Computed values

DFT-r2SCAN predicts that monoclinic Mn4Al3 in C2/m has a maximum on-site magnetic moment of 3.49 μ_B, a magnetisation μ0M of 0.00 T, an absolute DOS spin polarization at EF of 0.00 % and a min(E_non-FM) − EFM of -88 meV per magnetic atom.

DFT-r2SCAN predicts that monoclinic MnPtSb6 in C2/m has a maximum on-site magnetic moment of 3.41 μ_B, a magnetisation μ0M of 0.00 T, an absolute DOS spin polarization at EF of 0.00 % and a min(E_non-FM) − EFM of -121 meV per magnetic atom.